Rh4S3OCl4 in P3m1 by HSE06 hybrid DFT → theoretical bandgap 2.21 eV
TaWSi₂ in #6, on the lattice of TaWAl2 by DFT (PBEsol) → density of states within about 0.2 eV of the Fermi energy 0.606 states/eV per atom, Fermi velocity averaged over the Fermi surface 3.637 10⁵ m/s, polarization-averaged intraband plasma energy 4.394 eV, ⟨ρλ⟩ (orientational average) 11.92 10⁻¹⁶ Ω m²
Rb₂LiAlF₆ in #164 by DFT (PBEsol) → minimum optical phonon frequency ω_min at the Γ point (imaginary modes negative) 33.06 cm-1
CdCo₃Ge₂ in #191 by HSE03 (remark: doubtful) → spin polarization ratio near the Fermi energy -25.02 %
delafossite PdCoO2 in R-3m, +0.5% uniaxial strain along [0001] by PET-OMat-S (machine-learned potential) → mean atomic volume 10.5 Å^3/atom
cubic InN, -3% biaxial strain in the (110) plane by HSE12s → theoretical bandgap 0.71 eV [observed: unstrained InN (zincblende, F-43m): band gap 0.61 eV (direct)]
Cd₂Ge₂P₃As in #5 by GLLB-SC → CBM effective mass 0.07 m₀
alpha-VIr in Cmmm, -1.5% uniaxial strain along [100], other dimensions held by SG4 → theoretical bandgap 0.00 eV
Ti₄Ni₄In₂BiSb in #82, -0.5% biaxial strain in the (001) plane by HSE06 hybrid DFT → theoretical minimum vertical band gap 0.561 eV, elastic strain energy 0.693 meV atom⁻¹, mean in-plane normal stress in the tension-positive convention -1.294 GPa
SbGaPAs in #160 by PET-MAD-S 1.6 (machine-learned potential) → E_form -0.03 eV/atom
Mg₂NiAg in #123 by BEEF-vdW → E_form -0.19 eV/atom
CsKCaBrI₃ in #44, on the lattice of CsRbCaBrI3 by HISS → minimum optical phonon frequency ω_min at the Γ point (imaginary modes negative) -42.48 cm-1
LaPdAuZn in #160 by HSE06 hybrid DFT → theoretical bandgap 0.00 eV
AlCu₃ in #123 by TM → E_form -0.17 eV/atom [observed: AlCu3 (phase not stated): formation enthalpy -16.8 kcal/mol (298 K)]
NiSi2 in Fm-3m, +3.6% biaxial strain in the (111) plane, other dimensions held by DFT (PBEsol) (remark: without LO-TO splitting) → maximum zone-center phonon frequency (no LO-TO splitting) 305 cm-1
Ga₃AlPAs₃ in #160, +1.2% biaxial strain in the (11-20) plane by DD-r2SCANH → theoretical bandgap 1.69 eV